Calculated properties

## uncovered (0001) face of ruthenium, surface Ru atom (bonded to 9 Ru, and to Si of the adsorbate; level with the adsorbate-free surface's top heavy atom) beside reacted SiCl4 (split into Cl3Si (on Ru) and Cl (on Ru)), coverage 0.99 per nm²
PBEsol ΔSCF on r²SCAN+rVV10 geometries results
remark: its lab check passed, but had no case like this; other products may be lower
Ru 3d5/2 core-electron binding energy (CEBE) from EF on a scale anchored to one measured line: 279.61 eV
Ru 3d5/2 chemical shift referenced to the substrate's own Ru 3d5/2 line: -0.38 eV